magnesium dititanate (Cmc21) by BLYP → energy relative to the Cmcm phase 23.68 meV per atom
rock-salt lead selenide, started as rocksalt by DFT-LDA → energy relative to the Cmcm phase -52.80 meV per atom